With r2SCAN meta-GGA, we obtain for amorphous Se0.52Ge0.23In0.18Te0.07 (remark: a learned potential made the glass) a static k value of 17.172.
With r2SCAN meta-GGA, we obtain for amorphous Sn50In29Mg21 oxide (remark: a learned potential made the glass) a static k value of 14.459.